Computed values

formula & space group & case & method & remark & formation energy [eV/atom] \\
\hline
cubic Bi1 In4 Sb3 Sn4 & P-43m & - & DFT-PBEsol & - & 0.1 \\
NbIr3 & Pm-3m & - & PET-MAD-S 1.6 (machine-learned potential) & - & -0.7 \\
tetragonal Cl2 F1 Rb1 & P4/mmm & - & PET-MAD-S 1.6 (machine-learned potential) & - & -1.6 \\
rhombohedral Se8 V1 Zr3 & R-3m & atomically thin sheet, 1 monolayer & rVV10 & - & -1.0 \\
CaLa2Ag6 & P6/mmm & - & MS-B86bl & doubtful: it includes the strain energy of another functional's geometry & -0.3 \\
rhombohedral Ag1 Ba1 Zn2 & R-3m & - & optB88-vdW & doubtful: it includes the strain energy of another functional's geometry & -0.2 \\
monoclinic Hf4 Nb1 S10 & C2/m & - & rVV10 & - & -1.6 \\
monoclinic Cd1 I3 Li1 & C2/m & atomically thin sheet, 1 monolayer & PET-MAD-S 1.6+D3(BJ) (machine-learned potential) & - & -1.1 \\